formula & system & method & Bader charge on the reacting W atom in the transition state [e] & Bader charge on the reacting O atom in the transition state [e] & Bader charge on the reacting S atom in the transition state [e] & Bader charge on the reacting F atom in the transition state [e] \\
\hline
clean m-WO$_{3}$(001) & etch step SF4(g) → F (on 1 W) + SF3 (on 1 O) (SF4 breaking its S-F bond), 1.08 nm² cell & r2SCAN+rVV10 & 3.21 & -0.91 & 2.48 & -0.67 \\